Computed values

With PET-OMat-S (machine-learned potential), we obtain for Ni5PdIn9 [P31m] a C44 of 45.56 GPa, a Poisson's ratio from the Hill-averaged bulk and shear moduli of 0.296, a longitudinal wave speed cL in a polycrystal of 4.162 km s⁻¹, a S-wave velocity of the polycrystalline material of 2.239 km s⁻¹ and a θD from elastic constants of 280.6 K.
Calculations on MnTe [I4/m] (on the lattice of NiTe) with GGA-PBEsol yield a C44 of 46.04 GPa and a highest spin moment of any atom of 2.410 Bohr magnetons. When unstrained MnTe (NiAs type, P63/mmc) is measured, the ordered moment is 5 μB (for Mn).